Calculated properties

According to DFT-r2SCAN, an In atom (with a share of the trapped electrons; neighbours O at 2.07, 2.30 and 2.31 Å; nearest metal In at 2.80 Å; 1.41 Å from the defect) at an O vacancy holding one H (charge -1; as H on metal; the missing O was bonded to 2 In and 1 Zn; nearest metals In at 1.4 Å, In at 2.4 Å, Zn at 2.6 Å, Ga at 3.1 Å and In at 3.7 Å) in amorphous InGaZnO4 of low density (4.75 g/cm³) (remark: not checked against measurements; a learned potential made the glass; metals trap two of the electrons, and in HSE06 such forms are almost never as stable as charge +1; without the cell's charged background, about 0.2 eV higher per unit of positive charge; with the core hole its sign may differ) has an initial-state In 1s binding-energy shift (relative to its element's mean in the defect-free film) of 0.23 eV and an initial-state In 1s binding-energy shift (relative to the same atom without the defect) of -0.02 eV.